Ti₃MoSi₄ (Pmmm), neutral Cᵢ defect, supercell size: 32 atoms, reference: pure elements by HSE06 (remark: doubtful: it includes the strain energy of another functional's geometry) → formation enthalpy 0.77 eV
FeBi₂ (I4/mcm) by PBEsol → unit-cell edge length a 6.886 Å, c-axis lattice parameter 5.612 Å
La₄Zn₃Si₅ (P6̄m2), Al_Zn defect (site 2 of 2), site fraction 1/9 by r²SCAN → D(E) averaged from about 0.4 eV below to about 0.4 eV above E_F 0.407 states/eV per atom
B5N4P (Imm2) by r²SCAN → unit-cell edge length a 2.691 Å, unit-cell parameter b 13.60 Å, c-axis lattice parameter 3.803 Å
Sr₂ZnGa₄Ge₃ (P4̄m2), neutral v_Ga defect (site 3 of 3), supercell size: 30 atoms, reference: pure elements by r²SCAN+SOC (remark: doubtful: it includes the strain energy of another functional's geometry) → formation enthalpy 0.81 eV
TiTa₂W₂Mo₄ (C2/m), (100) surface plane, 12.8 Å slab by PBEsol → surface formation energy 3.43 J m-2
NbV₅IrAu (Pmm2) by LDA (remark: doubtful: it includes the strain energy of another functional's geometry) → V₆IrAu–Nb₆IrAu mixing energy (Pm3̄ endmembers as reference) 38.09 meV atom⁻¹
La2ZnGa3Al4 (P-4m2), Si substituting for Ga (5-fold site), 1 in 12 by r²SCAN → D(E) averaged from about 0.4 eV below to about 0.4 eV above E_F 0.374 states/eV per atom
K₃H₂F (P3̄m1) by SevenNet-0 (machine-learned potential) → G_H 11.17 GPa, Young's modulus (Voigt–Reuss–Hill average) 29.03 GPa, C11 39.03 GPa, C12 17.26 GPa, C13 16.55 GPa, C33 38.66 GPa
Au₂ZnAl₂ (Pmmn) by PET-MAD-S 1.6 (machine-learned potential) → E_f -0.34 eV atom⁻¹
TiB (Pnma), O substituting for B, 1 in 16 by HSE06 → D(E) averaged from about 0.4 eV below to about 0.4 eV above E_F 0.332 states/eV per atom
Zn₂GeTe₄ (I4̄2m), (101) surface plane, 10.6 Å slab by HSEsol → VBM depth below vacuum 5.74 eV
Sc₅Ge₃ (Fmmm), neutral v_Ge defect (9-fold site), 32-atom supercell, Ge-rich conditions by PBEsol → formation enthalpy 3.00 eV
TiNbSi4 (C2/m), neutral Si vacancy (next to 1 Nb, 4 Si and 3 Ti), 36-atom cell by r²SCAN → D(E) averaged from about 0.4 eV below to about 0.4 eV above E_F 0.320 states/eV per atom
Mo₂N₃ (Cm) by vdW-DF2 (remark: doubtful: it includes the strain energy of another functional's geometry) → E_f -0.34 eV atom⁻¹
RhPt₂Zn₄ (I4/mmm), neutral Rh_Zn defect, supercell size: 28 atoms, reference: pure elements by HSE06 (remark: doubtful: it includes the strain energy of another functional's geometry) → formation enthalpy 1.73 eV
Ti₂Ni (I4/mcm) by r²SCAN → E_f -0.27 eV atom⁻¹ [measured: Ti2Ni (Fd-3m): formation enthalpy = -80.4 kJ/mol (298 K)]
CoRhAs₂ (Pmn2₁) by LDA → D(E) averaged from about 0.4 eV below to about 0.4 eV above E_F 0.568 states/eV per atom
RbLiPbCl6 (P312), (11-20) surface, 9.9 Å film by HSEsol → electron affinity (EA) 6.05 eV
CaSn₂Te₃, (001)-cut slab, ~13 Å thick ({110} of the parent cubic lattice), outermost Te replaced by Se by HLE16 → calculated min. direct gap 1.256 eV
Mn₃ZnF₈ (C222), neutral v_F defect (site 1 of 3), 36-atom supercell by HSE06 (remark: not the ground state) → calculated largest energy gap near the Fermi level 1.592 eV, calculated occupied-unoccupied gap 1.544 eV, net magnetic moment of the simulation cell (spin only) 44 μB, largest on-site spin moment 4.493 μB
Sc₂ZrTaNi₈Ga₄ (Imm2) by PET-OMat-S (machine-learned potential) → E_f -0.53 eV atom⁻¹
Ca₄Ta₄SO₁₃ (P1), short dopant–dopant distance by sX-LDA → calculated largest energy gap near the Fermi level 2.203 eV, calculated occupied-unoccupied gap 2.203 eV
Sc₃InAl₃N₇ (Cm), Pb_Sc defect (site 3 of 3), site fraction 1/9 by HSE06 → net magnetic moment of the simulation cell (spin only) 1 μB, largest on-site spin moment 0.200 μB